compound; space group; theory; real part ε_1 of the complex permittivity for 633 nm light; imaginary part of the dielectric constant at a wavelength of 633 nm
Sc5Ru4Rh; P4/mmm; r2SCAN meta-GGA; 3.6; 8.7
Ca2Ni4GaAs3; P-4m2; r2SCAN meta-GGA; -3.0; 12
Ag5Zn2; C2/c; r2SCAN meta-GGA; -23; 5.7
Y2AlGe2; Immm; r2SCAN meta-GGA; 3.9; 17
Y8InSe4; I4/m; r2SCAN+rVV10; 0.44; 12
RuIr5Ga6; Immm; r2SCAN meta-GGA; 3.4; 16
LaGaAl; Pnma; r2SCAN meta-GGA; 1.6; 22
RhSbTe; P2_1/c; r2SCAN meta-GGA; 22; 24